Simulation summary

Calculations on a surface Mo atom (bonded to 2 O and 10 Mo, and to Cl of the adsorbate; 1.1 Å below the adsorbate-free surface's top heavy atom) beside reacted SiMe3Cl (split into C3H9Si (on O) and Cl (on Mo)) on (110) surface of molybdenum with a 2×1 superstructure of oxygen in threefold hollows at half-monolayer coverage (coverage 0.89 per nm²) with r2SCAN+rVV10 (remark: other products may be lower) yield a shortest Mo–O bond length of 2.06 angstrom, a Mo-O bond length (max) of 2.08 angstrom, a Mo-Mo bond length (min) of 2.70 angstrom, a maximum Mo–Mo bond length of 3.16 angstrom and a surface–adsorbate Mo–Cl bond length of 2.59 angstrom.